First-principles data

Q: What does r2SCAN give for Bi4Ti4Hf (I4/m)?
A: The density of electronic states at εF is 0.53 per eV per atom.

Q: What does r2SCAN give for HgRhLa (Cmcm)?
A: The density of electronic states at εF is 0.50 per eV per atom.

Q: What does r2SCAN give for Ca7In2Ga (C2/c)?
A: The density of electronic states at εF is 0.45 per eV per atom.

Task: estimate the r2SCAN result for Pt13Ni3 (Amm2).
Answer: density of electronic states at εF 1.11 per eV per atom

Task: estimate the r2SCAN result for GaSc4SiN2 (P-6m2).
Answer: density of electronic states at εF 0.41 per eV per atom

Task: estimate the r2SCAN result for Sn (P63/mmc).
Answer: density of electronic states at εF 0.53 per eV per atom

Task: estimate the r2SCAN+rVV10 result for Y6Te3Se2S (C2/m).
Answer: density of electronic states at εF 0.30 per eV per atom

Task: estimate the r2SCAN+rVV10 result for MgY3Sr3S8 (R-3m).
Answer: density of electronic states at εF 0.20 per eV per atom

Task: estimate the r2SCAN result for La2Pt4InGa3 (P-4m2).
Answer: density of electronic states at εF 0.70 per eV per atom

Q: What does r2SCAN give for AuAg3 (Pmmm)?
A: The density of electronic states at εF is 0.26 per eV per atom.

Task: estimate the r2SCAN result for PdIrNb2 (P4/mmm).
Answer: density of electronic states at εF 0.78 per eV per atom

Q: What does r2SCAN give for Mo2Y4Si3C3 (C2/c)?
A: The density of electronic states at εF is 0.36 per eV per atom.